Calculated properties

Sc2TiInO [P4/mmm] / TM / volume: 16.5 A^3/atom
BaVF6 [R-3m] / PBEsol+U / maximum local spin moment: 0.846 Bohr magnetons
Au2AgSi [R-3m] / PBEsol / ΔEf: 0.03 eV per atom
BaMgAu2Zn2 [P-3m1] / MGGAC / density of states within about 0.2 eV of the Fermi energy: 0.502 states/eV per atom